Computed values

Formula	Space group	Functional	Result
BaB4O6F2	P21/c	r2SCAN shifted to the HSE06 gap	refractive index at 589 nm (along b) 1.54; refractive index at 589 nm (at 7° from a) 1.60; refractive index at 589 nm (nearly perpendicular to the ab plane) 1.61
PdCu₃N	Pm3̄m, #221	r2SCAN meta-GGA	reflectance (450 nm) 50 %; reflectance (550 nm) 49 %; reflectance (633 nm) 46 %; reflectance (650 nm) 45 %
CsCuTeBr6	C2	r2SCAN+rVV10	distance to the next valence band 0.01 eV
RbNaZn2F6	P4/mmm	r2SCAN meta-GGA	electron density of states mass 0.46 m_e; effective density of conduction states at 300 K 7.8e+18 per cm³; distance to the next conduction band 2.56 eV; hole mass 1.3 m_e; hole density of states mass 5.4 m_e; effective density of valence states at 300 K 3.1e+20 per cm³
Ba₂CuO₄	I4/mmm, #139	r2SCAN meta-GGA	absorption of a small sphere in water (400 to 700 nm) 40 μm²/μm³; absorption of a small sphere in water (700 to 1350 nm) 14 μm²/μm³
RuPdGa₂	Fm3̄m, #225	r2SCAN meta-GGA	electrons per atom (filled shells, Ru 4d) 7.6; band centre from the Fermi level (filled shells, Ru 4d) -2.52 eV; electrons per atom (filled shells, Pd 4d) 9.2; band centre from the Fermi level (filled shells, Pd 4d) -4.34 eV; electrons per atom (filled shells, Ga 4s) 1.0; band centre from the Fermi level (filled shells, Ga 4s) -8.09 eV
RaGdCl₅	C2/c, #15	r2SCAN+rVV10 shifted to the HSE06 gap	onset of direct absorption at 1 per μm 5.42 eV; theoretical onset above band gap 0.15 eV; onset of direct absorption at 10 per μm 7.25 eV; direct absorption at 589 nm 0.00 per μm; efficiency of an ideal solar cell 0.5 μm thick by direct absorption 0.0 %
CsSbCl4F2	P42/m	HSE06 hybrid DFT	theoretical least direct gap 3.70 eV; theoretical band gap with spin-orbit coupling 3.70 eV; theoretical least direct gap with spin-orbit coupling 3.70 eV
Ti₃In₂Ga	Cmmm, #65	r2SCAN meta-GGA	mean Bader basin volume (Ti) 13.3 Å³; mean Bader basin volume (In) 23.4 Å³; mean Bader basin volume (Ga) 20.7 Å³
Ca₈NiCu₂	C2/m, #12	r2SCAN+rVV10	mean Bader charge (Ni) -2.76 e; mean Bader charge (Cu) -1.91 e
LaPt₂In₃	P6/mmm, #191	r2SCAN meta-GGA	volume 22.2 Å³/atom
ZnMnGe2O6	C2/c	r2SCAN+U	elastic constant (C11) 138 GPa; elastic constant (C12) 61.2 GPa; elastic constant (C13) 53.1 GPa; elastic constant (C22) 117 GPa; elastic constant (C23) 74.2 GPa; elastic constant (C33) 213 GPa